First-principles data

| compound | symmetry | system | functional | remark | maximum zone-center phonon frequency (no LO-TO splitting) [cm-1] |
|---|---|---|---|---|---|
| Sn3GeS2Se6 | P3m1 | +1.6% biaxial strain in the (0001) plane, other dimensions held | rVV10 | without LO-TO splitting | 284 |